First-principles data

calcium selenogallate [I422, tetragonal], Ni$_{\mathrm{Ga}}$ by HSE => acceptor ionization energy (0/-1) 0.62 eV, (0/-1) thermodynamic transition level below the conduction band edge 2.00 eV, (-1/-2) thermodynamic transition level above the valence band edge 2.36 eV, (-1/-2) thermodynamic transition level below the conduction band edge 0.26 eV
monoclinic zirconium dioxide [P2$_1$/c, monoclinic], Ga$_{\mathrm{Zr}}$-Al$_{\mathrm{Zr}}$ associate by PBE0 => (0/-2) thermodynamic transition level above the valence band edge 2.04 eV
Sr$_2$TeF$_2$ [I4/mmm, tetragonal], v$_{\mathrm{F}}$ by HSE => (+1/0) thermodynamic transition level above the valence band edge 1.59 eV, donor ionization energy (+1/0) 1.53 eV, acceptor ionization energy (0/-1) 2.86 eV, (0/-1) thermodynamic transition level below the conduction band edge 0.26 eV
Na3SbO3 [I-43m], interstitial H by DD-RSH-CAM => (+1/0) thermodynamic transition level above the valence band edge 3.16 eV, donor ionization energy (+1/0) 2.32 eV, acceptor ionization energy (0/-1) 3.76 eV, (0/-1) thermodynamic transition level below the conduction band edge 1.72 eV
CeHf$_3$O$_8$ [P-1, triclinic], O$_{\mathrm{i}}$ by HSE (remark: further charges may be stable) => (+2/0) thermodynamic transition level above the valence band edge 0.77 eV, (+2/0) thermodynamic transition level below the conduction band edge 3.15 eV, (0/-2) thermodynamic transition level above the valence band edge 2.29 eV, (0/-2) thermodynamic transition level below the conduction band edge 1.63 eV
ZrSnS$_3$ [Pnma, orthorhombic], Zr$_{\mathrm{Sn}}$ by HSE => (+2/+1) thermodynamic transition level above the valence band edge 1.05 eV, (+2/+1) thermodynamic transition level below the conduction band edge 0.47 eV
Ruddlesden-Popper Ba$_2$ZrO$_4$, Zr$_{\mathrm{i}}$ by r²SCAN with HSE06 band edges (remark: further charges may be stable) => (+4/+3) thermodynamic transition level above the valence band edge 3.92 eV, (+4/+3) thermodynamic transition level below the conduction band edge 0.68 eV
trirutile magnesium bismuthate, Mg$_{\mathrm{i}}$ by HSE (remark: further charges may be stable) => (+2/+1) thermodynamic transition level above the valence band edge 0.99 eV, (+2/+1) thermodynamic transition level below the conduction band edge 0.05 eV, (+1/0) thermodynamic transition level above the valence band edge 1.02 eV, donor ionization energy (+1/0) 0.01 eV